r²SCAN predicts that TiFeSb [F-43m] has a D_calc of 6.93 g cm⁻³, a decomposition energy ΔE_d (compound minus competing phases) of 21 meV per atom, a cohesive energy per atom of 4.31 eV per atom and a DOS at E_F of 0.40 per eV per atom. r²SCAN predicts that the (110) Mg2NiIr5B2 surface [P4/mbm, tetragonal] (slab: large) has a ΔE_ads(H2O) at the r²SCAN level of -1.18 eV, a ΔE_ads(NH3) at the r²SCAN level of -1.13 eV and an E_ads(H2O) − E_ads(NH3) (r2SCAN) of -0.050 eV. r²SCAN predicts that Zr3Ge4SbTe [Amm2, orthorhombic] has a formation energy from the elements of -0.73 eV per atom. r²SCAN predicts that Sr2Ru3O8 [C2/m, monoclinic] has a formation energy from the elements of -1.81 eV per atom. r²SCAN gives TaPd24Cu2Zn10Al11 [P-3m1, trigonal] a DFT-r2SCAN adsorption energy of atomic hydrogen of -0.44 eV, a DFT-r2SCAN adsorption energy of atomic nitrogen of -1.04 eV and an E_ads(H) − E_ads(N) (r2SCAN) of 0.59 eV. GGA-PBEsol predicts that the (10-10) surface of Ta4CN3 [P63/mmc] has a work function of 4.83 eV. r²SCAN+U predicts that a (110)-oriented surface of gallium orthovanadate (GaVO4) [C2221, orthorhombic] (on: cation) has an energy of adsorption of H2O at a metal or metalloid ion site of -1.24 eV, an energy of adsorption of NH3 at a metal or metalloid ion site of -1.76 eV and a ΔΔE_ads(H2O − NH3) at a metal/metalloid ion site of 0.52 eV. DD-RSH-CAM with spin-orbit coupling predicts that Si2AsH4 [R-3, rhombohedral] has a calculated band gap E_g of 7.36 eV. SCAN gives ordered In0.5Al1.5O3 [R3, rhombohedral] a net magnetic moment μ of 0.00 μB per atom. r²SCAN+rVV10 gives Ba2SrBeO4 [P21/c] a formation energy from the elements of -2.94 eV per atom. r²SCAN+rVV10 predicts that the (103) La3RhC4 surface [Immm, orthorhombic] has a specific surface energy of 0.96 J/m2. r²SCAN gives the (21-30) CsSnP surface [P63mc, hexagonal] an ionization energy of 2.41 eV. r²SCAN predicts that Ba2Sr4NiCoFeMo3O18 [P3, trigonal] has a shear modulus μ of 68 GPa and a Young's modulus E of 179 GPa. r²SCAN predicts that Zr3Ge2As [I-4m2] has a net magnetic moment μ of 0.00 μB per atom. r²SCAN predicts that KGdRu3Si2As [P4/nmm, tetragonal] has a K_0 of 34 GPa. r²SCAN gives Y5Cu4Sb3 [P-3m1] a formation energy from the elements of -0.77 eV per atom.